Relaxed structures from a DFT study of these cases:
- C on O's site with added H near the interface of amorphous SiO2 on amorphous InGaZnO4
- C on O's site near the interface of amorphous SiO2 on amorphous InGaZnO4

They can include metastable forms and reference structures, such as a clean host or a free molecule. Learned potentials proposed many of the starting structures, and made any amorphous part.

A periodic cell (CGa20In20O149Si35Zn20, charge -2), relaxed in r2SCAN:
245
Lattice="11 0 0 0 11 0 0 0 26.3236" pbc="T T T"
O 6.51 4.62 0.12
Si 9.415 10.152 0.141
O 7.796 10.333 0.066
O 6.878 1.977 0.247
Zn 8.873 2.097 0.413
O 1.331 7.581 0.425
O 10.106 0.595 0.508
O 4.451 3.044 0.545
Zn 0.295 5.827 0.623
Ga 6.335 0.293 0.742
O 1.786 2.617 0.7
O 2.272 10.604 0.886
O 9.386 6.081 1.109
In 5.349 6.154 1.09
O 9.934 9.093 1.262
C 6.355 8.023 1.39
In 0.94 0.906 1.662
Zn 3.139 3.532 1.924
O 9.05 3.137 2.034
In 8.423 7.682 1.978
Ga 0.766 8.542 2.029
O 0.908 4.798 2.208
O 6.556 0.307 2.532
O 4.26 5.25 2.637
Zn 5.202 9.026 2.671
Ga 10.604 3.639 2.853
O 2.447 8.219 2.869
Zn 7.824 2.151 3.139
O 0.752 10.229 3.1
O 10.742 7.405 3.156
O 0.382 2.028 3.301
O 6.074 2.869 3.261
O 4.05 10.427 3.397
O 3.272 2.409 3.479
Zn 3.613 6.909 3.707
Ga 5.575 4.515 3.799
In 5.049 1.163 3.944
Zn 0.765 5.894 3.895
O 8.138 8.554 3.92
Ga 2.428 9.797 3.926
O 7.04 5.623 3.974
Zn 7.484 10.313 3.964
O 8.674 0.834 4.313
O 5.098 7.986 4.421
O 10.322 4.466 4.54
In 10.746 0.6 4.733
O 2.376 6.083 4.949
In 9.941 8.164 4.917
Zn 6.833 7.324 5.037
Ga 2.627 2.208 5.153
O 1.851 0.554 5.324
O 6.218 10.896 5.345
In 8.399 4.853 5.395
O 4.784 4.597 5.477
O 2.612 9.021 5.628
O 7.275 3.146 5.782
O 10.657 9.828 5.848
O 4.329 1.896 5.935
Zn 5.003 9.299 5.901
O 8.626 6.855 5.995
O 0.208 6.976 6.156
O 1.892 3.519 6.287
Zn 10.894 3.628 6.339
Ga 3.165 4.964 6.287
In 7.927 1.218 6.376
O 10.167 1.833 6.379
Ga 1.932 7.52 6.449
Ga 5.632 3.471 6.753
O 6.238 7.934 6.998
In 1.988 10.458 7.163
O 9.471 4.702 7.361
O 3.041 6.391 7.43
Ga 9.984 6.586 7.529
O 8.216 10.497 7.53
Ga 4.53 0.916 7.593
O 4.268 10.101 7.557
O 6.138 1.771 7.711
Zn 10.073 9.812 7.707
O 6.549 4.882 7.77
O 3.999 3.889 7.916
Ga 7.541 8.826 7.907
O 2.789 1.209 8.202
O 1.62 8.611 8.173
Zn 10.38 1.636 8.374
Ga 2.421 2.979 8.445
Zn 5.676 6.589 8.369
O 9.235 8.112 8.353
O 8.509 2.172 8.53
O 0.378 10.989 8.482
Ga 7.979 3.982 8.601
O 0.598 3.211 8.789
O 0.352 6.141 8.814
In 2.292 6.935 9.369
Ga 6.833 1.412 9.471
O 4.365 7.6 9.51
O 6.848 9.077 9.616
Ga 10.783 4.635 9.657
In 4.757 9.582 9.697
O 5.061 0.648 9.794
Zn 4.868 4.093 9.797
Zn 0.988 9.631 9.941
O 6.638 3.259 9.972
O 8.947 4.841 9.975
O 3.166 3.006 10.253
O 6.295 6.094 10.461
O 3.491 5.54 10.58
O 2.857 10.088 10.767
O 10.352 10.284 10.838
O 7.719 0.672 10.946
In 8.411 9.564 10.859
In 3.206 1.093 10.965
O 1.41 7.979 11.081
Ga 7.94 5.835 11.221
O 0.564 4.946 11.322
Ga 4.779 6.716 11.315
O 9.814 2.502 11.415
Zn 2.394 4.239 11.521
O 8.993 7.285 11.649
Ga 10.61 0.868 11.775
In 7.78 2.71 11.786
O 1.31 1.557 11.957
O 4.76 8.462 12.074
In 0.154 6.885 12.312
O 5.759 2.509 12.396
Zn 10.627 3.81 12.606
O 7.632 4.663 12.621
In 2.703 8.919 12.709
O 7.578 9.429 12.777
O 3.641 1.103 13.068
O 4.581 5.699 13.089
O 9.953 0.046 13.368
O 2.195 6.854 13.394
Zn 7.928 0.234 13.474
O 2.467 4.154 13.467
Zn 8.526 7.885 13.536
Ga 5.774 9.185 13.517
Si 5.144 1.523 13.559
O 10.248 5.483 13.62
O 5.963 0.115 13.656
O 10.42 8.373 13.673
O 1.385 10.14 13.781
In 5.971 4.206 13.902
Si 3.126 5.614 13.893
In 1.924 2 13.971
O 8.246 2.094 13.977
O 10.891 2.674 14.147
Si 10.837 9.873 14.12
O 6.673 7.767 14.429
O 4.104 9.228 14.523
O 5.127 2.51 14.816
Si 9.484 2.529 14.95
Si 9.779 5.436 15.162
O 8.678 6.628 15.41
O 9.115 4.01 15.523
O 6.366 5.299 15.544
O 3.43 5.668 15.488
Si 7.027 6.724 15.633
O 10.331 10.005 15.674
O 2.133 2.017 15.957
O 0.073 5.687 16.086
Si 4.086 9.715 16.081
O 9.73 1.532 16.195
O 5.38 10.659 16.289
O 2.764 10.521 16.524
O 7.893 10.768 16.537
Si 9.498 10.995 16.636
Si 3.611 5.153 17.015
Si 2.499 1.017 17.134
O 4.401 3.769 17.06
O 6.699 7.389 17.07
O 4.282 8.489 17.104
Si 6.512 0.226 17.269
O 6.334 1.83 17.433
O 2.112 4.997 17.636
Si 0.59 5.536 17.596
Si 5.305 7.521 17.891
O 3.808 1.448 18.011
Si 4.973 2.57 17.951
O 4.478 6.141 17.975
O 1.302 0.952 18.219
O 0.537 7.025 18.242
O 9.976 10.746 18.153
O 10.598 4.56 18.425
O 6.438 10.578 18.753
Si 10.936 0.727 19.014
O 10.084 2.086 19.209
O 5.766 8.109 19.34
O 5.333 3.166 19.42
O 2.559 8.146 19.564
Si 10.335 3.594 19.696
Si 1.111 7.423 19.687
Si 5.861 9.639 19.924
O 4.321 9.982 20.317
O 3.107 4.123 20.422
O 0.118 8.453 20.44
O 0.257 0.086 20.451
O 0.644 3.551 20.634
O 9.073 4.112 20.576
O 1.276 6.08 20.558
Si 4.681 3.916 20.682
Si 3.291 8.855 20.835
O 5.287 5.404 20.925
Si 1.736 4.63 21.086
Si 0.566 9.761 21.304
O 6.719 9.838 21.27
O 3.993 7.685 21.705
O 2.138 9.613 21.674
O 4.896 3.024 22.007
Si 4.973 6.465 22.115
Si 8.747 4.052 22.165
O 7.487 3.086 22.434
O 6.394 7.082 22.509
O 1.859 4.742 22.681
O 10.78 9.841 22.682
O 8.441 5.517 22.769
Si 6.745 10.422 22.809
O 6.068 0.889 22.875
O 10.088 3.576 22.926
Si 6.074 2.493 22.979
O 8.842 8.1 22.965
O 8.322 10.656 23.162
O 4.27 5.644 23.339
Si 7.797 6.909 23.269
Si 9.43 9.526 23.47
O 6.059 9.415 23.835
Si 2.785 5.253 23.904
O 5.763 3.01 24.472
Si 10.48 3.618 24.502
O 2.154 6.625 24.506
O 0.671 2.54 24.695
O 2.827 3.976 24.923
O 7.541 6.835 24.866
O 9.848 9.543 25.026
O 2.871 1.111 25.099
O 2.809 9.269 25.122
O 9.04 3.248 25.23
O 10.738 5.074 25.175
Si 2.14 2.557 25.434
Si 2.579 7.719 25.659
In 6.073 8.617 25.675
In 8.473 5.224 25.859
Si 3.194 10.689 25.901
Si 5.821 3.158 26.098
O 4.054 7.231 26.123
O 4.82 10.606 26.238

A periodic cell (CGa20In20O149Si35Zn20, charge -2), relaxed in r2SCAN:
245
Lattice="11 0 0 0 11 0 0 0 26.3236" pbc="T T T"
O 6.501 4.602 0.119
O 7.776 10.335 0.088
Si 9.4 10.173 0.155
O 6.864 1.962 0.302
O 1.29 7.594 0.44
O 10.084 0.612 0.541
Zn 8.852 2.119 0.473
O 4.44 3.02 0.552
Zn 0.272 5.834 0.623
O 1.757 2.651 0.694
Ga 6.331 0.28 0.809
O 2.219 10.612 0.882
In 5.363 6.147 1.081
O 9.368 6.081 1.121
O 9.909 9.101 1.266
C 6.386 8.001 1.402
In 0.942 0.946 1.686
Zn 3.117 3.582 1.889
Ga 0.683 8.563 2.039
O 9.001 3.129 2.111
In 8.438 7.682 2.062
O 0.863 4.829 2.237
O 6.567 0.281 2.613
O 4.255 5.234 2.622
Zn 5.202 8.996 2.651
Ga 10.564 3.666 2.887
O 2.308 8.19 2.931
O 0.707 10.258 3.104
Zn 7.802 2.128 3.239
O 10.6 7.447 3.185
O 3.987 10.392 3.235
O 0.324 2.041 3.329
O 6.053 2.88 3.264
O 3.165 2.357 3.374
Zn 3.537 6.87 3.64
In 4.939 1.163 3.769
Ga 5.593 4.54 3.797
Zn 0.692 5.953 3.912
Ga 2.397 9.814 3.922
O 7.087 5.621 3.969
O 8.056 8.627 4.015
Zn 7.32 10.357 4.275
O 5.052 7.893 4.353
O 8.599 0.829 4.474
O 10.301 4.495 4.573
In 10.747 0.587 4.742
O 2.331 6.094 4.943
Zn 6.799 7.302 5.026
In 9.879 8.231 4.982
Ga 2.625 2.223 5.101
O 1.934 0.526 5.26
O 5.781 10.825 5.434
O 4.833 4.718 5.48
In 8.398 4.885 5.452
O 2.674 9.007 5.629
O 4.427 2.068 5.76
O 7.278 3.16 5.825
Zn 4.798 9.022 5.937
O 10.825 9.818 5.859
O 8.609 6.887 6.066
O 1.933 3.536 6.22
O 0.178 6.998 6.162
Zn 10.953 3.68 6.349
Ga 3.177 4.993 6.259
O 10.289 1.857 6.397
Ga 1.902 7.531 6.449
In 8.114 1.367 6.554
Ga 5.614 3.495 6.74
Ga 4.779 0.683 7.003
O 6.219 7.861 6.979
O 8.296 10.359 7.121
In 2.043 10.47 7.171
O 9.503 4.708 7.382
O 3.026 6.404 7.415
Ga 9.991 6.607 7.57
O 4.295 9.998 7.607
Zn 10.131 9.828 7.697
O 6.171 1.615 7.768
O 6.588 4.859 7.794
Ga 7.547 8.825 7.795
O 3.035 1.186 7.915
O 4.044 3.912 7.882
O 1.619 8.612 8.168
Zn 10.498 1.681 8.424
Ga 2.55 2.861 8.388
Zn 5.732 6.569 8.413
O 9.238 8.156 8.396
O 0.439 0.014 8.484
O 8.602 2.166 8.541
Ga 8.002 3.95 8.626
O 0.721 3.223 8.746
O 0.359 6.15 8.832
In 2.326 6.917 9.364
O 4.39 7.59 9.526
O 6.882 9.264 9.468
Ga 6.675 1.34 9.602
Ga 10.842 4.606 9.644
In 4.743 9.591 9.698
Zn 4.874 4.052 9.772
Zn 1.025 9.604 9.946
O 6.645 3.224 9.963
O 8.992 4.794 9.993
O 5.094 0.557 10.181
O 3.2 2.919 10.211
O 6.375 6.175 10.447
O 3.567 5.482 10.552
In 8.473 9.468 10.763
O 2.825 10.07 10.79
O 10.385 10.268 10.799
O 7.805 0.688 10.977
In 3.246 1.06 11.085
O 1.448 7.93 11.073
Ga 8.002 5.846 11.209
O 0.628 4.918 11.305
Ga 4.818 6.697 11.314
O 9.894 2.499 11.374
Zn 2.448 4.182 11.479
O 9.063 7.292 11.603
Ga 10.651 0.847 11.755
In 7.854 2.75 11.759
O 1.347 1.547 12.001
O 4.768 8.437 12.081
In 0.197 6.854 12.314
O 5.817 2.513 12.418
Zn 10.715 3.778 12.599
O 7.662 4.687 12.601
O 7.566 9.381 12.648
In 2.724 8.89 12.717
O 4.616 5.683 13.076
Zn 7.944 0.241 13.212
O 3.687 1.118 13.165
O 9.972 0.019 13.326
O 2.507 4.127 13.437
O 2.223 6.826 13.394
Zn 8.548 7.915 13.502
Ga 5.799 9.191 13.495
O 6.023 0.104 13.65
Si 5.217 1.524 13.594
O 10.275 5.457 13.602
O 10.439 8.354 13.658
O 1.401 10.113 13.783
O 8.291 2.079 13.898
In 6.027 4.204 13.907
Si 3.16 5.585 13.878
In 1.954 2.004 14.02
Si 10.848 9.858 14.104
O 10.921 2.661 14.155
O 6.738 7.817 14.437
O 4.131 9.236 14.519
O 5.235 2.507 14.854
Si 9.489 2.507 14.915
Si 9.793 5.412 15.144
O 8.71 6.615 15.404
O 9.104 3.991 15.48
O 6.373 5.341 15.526
O 3.453 5.624 15.474
Si 7.066 6.749 15.63
O 10.325 9.995 15.649
O 2.152 2.038 16.005
O 0.086 5.637 16.078
Si 4.109 9.727 16.075
O 9.714 1.518 16.169
O 5.389 10.685 16.289
O 2.782 10.53 16.522
O 7.901 10.742 16.574
Si 9.499 10.982 16.622
Si 3.634 5.14 17.01
O 4.429 3.759 17.08
O 6.729 7.402 17.072
O 4.309 8.499 17.097
Si 2.525 1.016 17.162
Si 6.524 0.224 17.285
O 6.364 1.827 17.47
O 2.133 4.995 17.632
Si 0.604 5.515 17.59
Si 5.326 7.523 17.881
O 3.837 1.438 18.036
Si 4.998 2.564 17.977
O 4.497 6.144 17.955
O 10.013 10.738 18.128
O 0.537 7.009 18.227
O 1.337 0.939 18.255
O 10.619 4.543 18.433
O 6.429 10.569 18.765
Si 10.95 0.715 19.014
O 10.097 2.075 19.204
O 5.769 8.095 19.342
O 5.343 3.163 19.45
O 2.552 8.133 19.558
Si 10.342 3.58 19.703
Si 1.103 7.411 19.675
Si 5.855 9.623 19.93
O 4.314 9.966 20.319
O 3.101 4.118 20.431
O 0.109 8.44 20.432
O 0.236 0.072 20.458
O 1.265 6.069 20.549
O 9.072 4.093 20.575
O 0.639 3.541 20.659
Si 4.674 3.912 20.702
Si 3.28 8.843 20.831
O 5.28 5.399 20.945
Si 1.731 4.628 21.094
Si 0.555 9.745 21.302
O 6.71 9.815 21.28
O 3.977 7.675 21.708
O 2.127 9.601 21.668
O 4.874 3.027 22.035
Si 4.965 6.466 22.128
Si 8.734 4.051 22.163
O 7.467 3.095 22.437
O 6.384 7.095 22.512
O 1.858 4.762 22.688
O 8.433 5.525 22.747
O 10.781 9.821 22.688
Si 6.744 10.42 22.809
O 6.061 0.884 22.853
O 10.061 3.57 22.944
Si 6.064 2.485 22.985
O 8.833 8.104 22.984
O 8.323 10.664 23.15
Si 7.789 6.909 23.265
O 4.27 5.655 23.363
Si 9.425 9.533 23.476
Si 2.781 5.262 23.918
O 6.07 9.428 23.86
O 5.77 2.97 24.492
Si 10.466 3.611 24.516
O 2.151 6.627 24.535
O 0.665 2.538 24.686
O 2.825 3.975 24.925
O 7.529 6.823 24.862
O 9.829 9.573 25.036
O 2.87 1.112 25.12
O 10.725 5.072 25.178
O 2.815 9.265 25.152
O 9.036 3.241 25.267
Si 2.131 2.559 25.433
Si 2.561 7.72 25.697
In 6.134 8.633 25.696
In 8.462 5.228 25.869
Si 3.185 10.689 25.93
Si 5.815 3.135 26.115
O 4.014 7.223 26.201
O 4.809 10.608 26.296

A periodic cell (CGa20In20O149Si35Zn20), relaxed in r2SCAN:
245
Lattice="11 0 0 0 11 0 0 0 26.3236" pbc="T T T"
In 8.83 4.678 0.143
Si 9.593 10.218 0.271
O 6.737 1.71 0.415
O 7.931 10.111 0.384
O 4.649 3.578 0.497
O 1.467 7.489 0.509
Zn 8.802 1.831 0.69
O 2.076 2.483 0.733
In 5.422 5.671 0.656
Zn 0.458 5.824 0.73
Ga 6.332 10.969 0.726
O 2.127 10.406 0.813
O 10.15 0.569 0.902
O 10.181 8.949 1.104
O 9.624 6.035 1.392
In 8.446 7.75 1.498
Ga 0.961 8.704 1.937
O 9.024 3.284 2.04
Zn 2.989 3.838 1.952
In 1.77 0.987 2.172
O 1.09 4.698 2.252
O 4.312 5.387 2.509
O 5.984 10.653 2.47
Zn 4.514 9.387 2.724
O 2.749 8.469 2.814
Ga 10.663 3.63 2.866
O 5.97 2.797 3.106
O 0.73 10.264 3.132
O 0.195 7.508 3.19
O 3.449 10.957 3.347
O 0.403 2.046 3.371
O 3.108 2.536 3.435
Zn 7.833 2.552 3.446
O 8.142 8.549 3.407
Ga 5.493 4.481 3.681
Zn 3.64 6.931 3.656
O 6.985 5.543 3.783
Zn 7.416 10.279 3.808
In 5.007 1.185 3.992
Zn 0.801 5.858 3.955
O 8.517 0.868 4.138
O 5.117 8.168 4.228
Ga 2.208 9.859 4.182
O 10.296 4.519 4.493
In 10.589 0.593 4.634
Zn 6.832 7.383 4.593
In 9.892 8.111 4.648
O 2.444 6.12 4.932
Ga 2.513 2.185 5.15
O 6.182 10.862 5.244
O 1.691 0.536 5.414
O 4.748 4.543 5.378
In 8.328 4.982 5.366
O 7.286 3.144 5.523
O 8.447 7.019 5.677
O 2.624 8.987 5.704
O 10.386 9.804 5.652
O 4.22 1.848 5.89
Zn 5.07 9.261 5.968
O 0.141 6.985 6.086
In 7.891 1.213 6.31
O 10.057 1.845 6.285
O 1.837 3.542 6.271
Zn 10.819 3.642 6.305
Ga 3.167 4.957 6.277
Ga 1.868 7.488 6.477
Ga 5.64 3.509 6.683
O 6.176 7.955 7.013
O 9.42 4.818 7.248
In 2.022 10.46 7.265
O 2.982 6.364 7.439
Zn 10.025 9.796 7.548
O 4.25 10.143 7.548
O 8.15 10.529 7.512
Ga 4.502 0.969 7.639
O 6.131 1.838 7.567
O 6.591 4.913 7.604
Ga 10.066 6.607 7.557
O 3.998 3.884 7.852
Ga 7.507 8.836 7.884
O 2.74 1.25 8.206
O 9.206 8.097 8.228
O 1.541 8.589 8.159
Zn 10.333 1.624 8.308
O 8.483 2.244 8.439
Ga 2.365 3.024 8.399
Zn 5.683 6.617 8.379
O 0.293 10.959 8.402
Ga 7.956 4.048 8.568
O 0.526 3.22 8.729
O 0.376 6.111 8.813
Ga 6.836 1.485 9.372
In 2.291 6.96 9.394
O 4.34 7.642 9.502
O 6.858 9.098 9.614
O 5.051 0.724 9.657
Ga 10.774 4.622 9.694
In 4.774 9.621 9.72
Zn 4.817 4.099 9.798
O 6.609 3.321 9.889
O 8.94 4.908 9.904
Zn 0.917 9.646 9.954
O 3.107 3.047 10.202
O 6.297 6.141 10.399
O 3.503 5.553 10.566
O 2.847 10.135 10.718
O 7.684 0.741 10.839
O 10.331 10.376 10.832
In 3.153 1.142 10.947
In 8.38 9.682 10.874
O 1.39 8.02 11.076
Ga 7.94 5.878 11.19
O 0.543 4.973 11.338
Ga 4.785 6.749 11.303
O 9.792 2.564 11.412
Zn 2.376 4.269 11.516
O 8.994 7.312 11.645
Ga 10.6 0.937 11.809
In 7.75 2.709 11.767
O 1.296 1.63 11.964
O 4.765 8.52 12.044
O 5.729 2.54 12.33
In 0.15 6.924 12.339
Zn 10.583 3.861 12.646
O 7.625 4.679 12.56
In 2.705 8.963 12.715
O 7.593 9.505 12.794
O 3.626 1.138 13.034
O 4.59 5.747 13.06
O 9.947 0.091 13.384
O 2.476 4.192 13.446
O 2.206 6.893 13.373
Si 5.131 1.564 13.516
Zn 8.527 7.927 13.521
Ga 5.773 9.23 13.511
O 5.955 0.162 13.635
Zn 7.931 0.256 13.636
O 10.254 5.531 13.66
O 10.418 8.422 13.676
O 1.384 10.187 13.77
In 5.981 4.245 13.878
Si 3.135 5.649 13.873
In 1.931 2.056 13.989
O 8.239 2.136 13.991
Si 10.839 9.918 14.132
O 10.881 2.701 14.161
O 6.677 7.793 14.382
O 4.107 9.277 14.519
O 5.131 2.555 14.767
Si 9.476 2.569 14.976
Si 9.771 5.482 15.204
O 8.672 6.679 15.428
O 9.102 4.051 15.536
O 6.374 5.336 15.512
O 3.435 5.674 15.465
Si 7.017 6.767 15.61
O 10.34 10.054 15.687
O 2.184 2.115 15.968
Si 4.087 9.774 16.08
O 9.721 1.571 16.221
O 0.05 5.707 16.151
O 5.408 10.686 16.287
O 2.792 10.623 16.517
O 7.912 10.792 16.593
Si 9.519 0.032 16.677
O 4.489 3.795 17.035
Si 3.617 5.13 16.982
O 6.634 7.445 17.024
O 4.222 8.543 17.111
Si 2.531 1.111 17.152
Si 6.513 0.24 17.308
O 6.356 1.843 17.507
O 2.127 4.878 17.593
Si 0.634 5.495 17.629
O 4.425 6.16 17.946
Si 5.244 7.54 17.854
Si 5.014 2.633 17.997
O 3.822 1.536 18.068
O 1.318 1.032 18.216
O 10.023 10.773 18.184
O 0.725 6.979 18.279
O 10.634 4.564 18.509
O 6.375 10.562 18.774
Si 10.991 0.743 19.052
O 10.109 2.078 19.302
O 5.717 8.066 19.319
O 5.377 3.317 19.442
Si 10.417 3.579 19.775
Si 1.185 7.374 19.759
O 2.696 7.969 19.796
Si 5.861 9.569 19.925
O 0.183 8.476 20.373
O 0.382 0.086 20.473
O 3.23 4.427 20.469
O 4.369 9.912 20.489
O 0.795 3.487 20.624
Si 4.78 4.073 20.726
O 9.209 4.097 20.738
O 1.143 6.064 20.701
Si 3.359 8.78 21.041
Si 1.778 4.648 21.118
O 5.507 5.495 21.137
O 6.834 9.65 21.215
Si 0.591 9.733 21.313
O 2.133 9.517 21.807
O 4.903 3.136 22.038
O 4.138 7.693 21.994
Si 8.841 4.065 22.312
O 6.199 0.962 22.355
Si 5.07 6.431 22.384
O 7.482 3.254 22.615
O 10.662 9.756 22.606
Si 6.715 10.461 22.634
O 1.876 4.641 22.72
Si 6.093 2.463 22.898
O 8.618 5.586 22.855
O 10.117 3.491 23.114
O 6.387 6.987 23.197
O 8.228 10.641 23.209
O 4.295 5.521 23.494
O 8.779 8.131 23.495
Si 7.946 6.781 23.647
Si 9.415 9.629 23.584
O 5.734 9.758 23.68
Si 2.804 5.045 23.953
O 5.691 2.516 24.473
O 0.753 2.239 24.743
Si 10.532 3.299 24.672
O 2.168 6.372 24.657
O 2.881 3.721 24.878
O 2.78 9.082 25.032
O 9.98 9.966 25.045
O 3.01 0.919 25.143
In 5.689 8.489 25.22
O 7.912 6.448 25.278
Si 2.212 2.337 25.446
O 9.165 2.811 25.409
O 10.835 4.692 25.488
Si 2.601 7.567 25.671
Si 3.131 10.461 25.879
Si 5.919 2.959 26.02
O 6.892 4.238 26.107
O 4.114 7.235 26.173
C 7.015 7.119 26.262
O 4.752 10.222 26.313

A periodic cell (CGa20In20O149Si35Zn20, charge +3, net moment 1 μB), relaxed in r2SCAN:
245
Lattice="11 0 0 0 11 0 0 0 26.3236" pbc="T T T"
O 4.737 10.069 0.017
O 7.496 9.463 0.147
O 6.752 1.609 0.206
Si 9.154 9.876 0.204
O 4.699 3.379 0.425
Zn 0.488 5.66 0.404
O 1.718 7.298 0.617
Ga 6.289 10.911 0.619
Zn 8.727 2.033 0.702
O 2.097 2.353 0.654
O 9.602 5.997 0.707
In 5.325 5.348 0.798
O 2.067 10.243 0.769
O 10.185 8.863 0.96
O 9.055 0.191 1.166
Ga 1.107 8.716 1.82
Zn 2.458 3.819 1.866
In 9.189 7.361 2.076
In 1.882 0.89 2.173
O 8.842 3.206 2.219
O 0.764 4.694 2.179
C 6.361 6.429 2.443
O 6.231 10.574 2.403
O 3.906 5.021 2.462
O 7.509 6.065 2.799
Zn 4.744 9.253 2.773
Ga 10.487 3.523 2.918
O 2.934 8.422 2.854
Zn 8.192 10.627 2.913
O 0.296 1.876 3.149
O 0.076 7.442 3.121
O 0.838 10.128 3.13
O 5.829 2.465 3.223
O 5.695 7.275 3.166
O 3.547 10.987 3.224
Zn 3.37 6.655 3.359
O 8.473 8.805 3.416
Zn 7.707 2.642 3.629
O 2.929 2.733 3.592
Ga 4.552 3.675 3.647
Zn 0.665 5.772 4.045
In 5.348 0.636 4.151
Ga 2.375 9.852 4.176
O 8.453 0.878 4.36
O 10.234 4.461 4.559
In 10.671 0.619 4.706
Zn 6.942 8.208 4.701
O 5.536 9.561 4.734
In 10.018 8.249 4.844
O 2.393 6.061 4.901
Ga 2.666 2.081 5.338
O 4.774 4.471 5.312
O 1.806 0.461 5.353
O 8.34 7.111 5.434
O 7.355 3.246 5.534
In 8.273 5.114 5.654
O 2.768 8.905 5.691
O 4.422 1.629 5.813
O 10.74 9.853 5.823
O 0.14 6.922 6.097
O 1.937 3.528 6.336
Ga 3.233 4.966 6.283
O 10.258 1.856 6.383
Zn 10.897 3.7 6.395
Zn 4.706 8.914 6.387
In 8.149 1.399 6.509
Ga 1.878 7.463 6.48
Ga 5.708 3.514 6.706
O 6.193 7.886 7.093
O 8.171 10.445 7.249
O 9.523 4.888 7.336
In 1.968 10.437 7.295
O 3.081 6.399 7.403
O 6.734 4.927 7.549
O 6.207 1.794 7.574
Ga 4.531 0.948 7.742
Ga 10.207 6.634 7.719
Zn 10.035 9.834 7.664
O 4.114 3.877 7.839
O 4.166 10.135 7.753
Ga 7.498 8.871 7.937
O 2.728 1.334 7.96
O 1.5 8.531 8.072
O 9.209 8.095 8.178
Ga 2.405 3.069 8.399
Zn 10.446 1.657 8.511
O 8.567 2.281 8.49
Zn 5.752 6.613 8.52
O 0.332 10.953 8.54
Ga 7.99 4.077 8.692
O 0.562 3.268 8.768
O 0.502 6.085 8.886
In 2.345 7.032 9.421
Ga 6.782 1.534 9.458
O 4.361 7.69 9.54
O 6.891 9.233 9.643
O 4.996 0.804 9.686
Ga 10.809 4.629 9.789
O 6.62 3.371 9.896
Zn 4.815 4.103 9.874
O 8.983 5.004 9.949
In 4.788 9.662 9.921
Zn 0.899 9.746 10.137
O 3.096 3.056 10.187
O 6.319 6.183 10.438
O 3.531 5.561 10.567
O 2.83 10.203 10.787
O 7.646 0.776 10.867
O 10.283 10.477 10.911
In 8.355 9.733 11.048
In 3.106 1.206 11.072
O 1.381 8.069 11.084
Ga 7.954 5.914 11.274
O 9.757 2.622 11.438
O 0.558 5.015 11.412
Ga 4.79 6.764 11.362
Zn 2.382 4.3 11.538
O 8.966 7.39 11.691
Ga 10.559 1.011 11.938
In 7.727 2.668 11.914
O 1.256 1.729 12.018
O 4.783 8.581 12.032
O 5.659 2.546 12.314
In 0.147 6.981 12.39
O 7.584 4.683 12.589
Zn 10.553 3.919 12.693
In 2.691 8.999 12.783
O 7.602 9.552 12.963
O 3.574 1.161 13.115
O 4.569 5.786 13.074
O 2.189 6.922 13.374
O 9.895 0.136 13.479
Si 5.095 1.587 13.539
O 2.473 4.216 13.463
Zn 8.524 7.94 13.618
Ga 5.752 9.248 13.567
O 5.913 0.187 13.653
O 10.191 5.591 13.669
O 10.421 8.471 13.723
O 1.354 10.264 13.75
In 5.946 4.282 13.923
Si 3.112 5.68 13.897
Zn 7.879 0.236 14.004
In 1.889 2.113 14.066
O 8.191 2.166 14.063
O 10.828 2.744 14.185
Si 10.833 9.97 14.185
O 6.578 7.73 14.342
O 4.046 9.243 14.506
O 5.119 2.586 14.779
Si 9.44 2.628 15.033
Si 9.726 5.543 15.222
O 8.613 6.738 15.417
O 3.414 5.699 15.476
O 9.066 4.113 15.568
O 6.356 5.32 15.574
Si 6.952 6.775 15.613
O 10.393 10.108 15.755
O 2.045 2.086 16.04
Si 4.001 9.718 16.082
O 0.005 5.792 16.152
O 5.364 10.577 16.24
O 9.694 1.626 16.268
O 7.885 10.825 16.381
O 2.711 10.581 16.489
Si 9.494 0.076 16.685
O 4.345 3.737 17.008
Si 3.555 5.121 16.993
O 6.57 7.496 16.996
O 4.118 8.477 17.095
Si 6.486 0.192 17.202
Si 2.425 1.041 17.181
O 6.277 1.785 17.368
O 2.056 4.962 17.596
Si 0.564 5.573 17.641
Si 5.181 7.511 17.838
Si 4.936 2.55 17.903
O 4.424 6.102 17.948
O 3.76 1.442 18.034
O 9.846 10.832 18.23
O 1.225 0.932 18.262
O 0.601 7.048 18.31
O 10.574 4.611 18.499
O 6.459 10.498 18.661
Si 10.87 0.759 19.1
O 10.04 2.135 19.329
O 5.36 3.185 19.345
O 5.664 8.042 19.292
O 2.634 8.092 19.684
Si 10.345 3.646 19.771
Si 1.153 7.431 19.761
Si 5.876 9.557 19.831
O 3.124 4.207 20.311
O 4.398 9.964 20.383
O 0.222 0.101 20.532
O 0.171 8.48 20.5
Si 4.689 3.958 20.57
O 0.674 3.548 20.68
O 9.153 4.242 20.739
O 1.246 6.095 20.662
O 5.325 5.428 20.872
Si 3.359 8.851 20.922
Si 1.776 4.636 21.06
O 6.841 9.609 21.12
Si 0.618 9.781 21.36
O 2.197 9.64 21.732
O 4.077 7.691 21.848
O 4.853 3.08 21.925
Si 5.047 6.423 22.104
O 6.138 0.869 22.314
Si 8.809 3.998 22.288
O 7.437 3.197 22.482
O 6.506 6.988 22.541
Si 6.786 10.41 22.529
O 1.985 4.669 22.663
Si 6.05 2.401 22.752
O 10.858 9.797 22.778
O 8.341 10.667 22.926
O 10.057 3.283 23.02
O 8.603 5.421 23.193
O 8.886 8.101 23.229
O 4.423 5.536 23.363
Si 7.852 6.885 23.393
Si 9.436 9.631 23.463
O 6.002 9.634 23.703
Si 2.995 4.909 23.867
O 5.697 2.514 24.331
Si 10.604 3.197 24.544
O 0.799 2.121 24.693
O 3.019 3.506 24.707
O 2.433 6.089 24.866
O 7.402 6.839 24.977
O 9.667 10.008 25.028
O 3.019 0.732 25.129
O 10.95 4.692 25.104
O 2.885 8.86 25.063
Si 2.286 2.195 25.345
In 5.965 8.396 25.257
O 9.262 2.861 25.422
In 8.714 5.014 25.52
Si 2.856 7.372 25.747
Si 5.959 2.895 25.862
Si 3.145 10.28 25.862
O 6.873 4.261 26.024
O 4.458 7.125 26.181
